Compound & Space group & Functional & Remark & ΔH$_{mix}$ relative to InGaS$_2$ (I4/mcm) and AgGaS$_2$ (I4/mcm) [meV per atom] \\
\hline
tetragonal InAg$_3$Ga$_4$S$_8$ & P4/m, tetragonal & r2SCAN & doubtful: the cell and its end members may not have kept one structure & 25.9 \\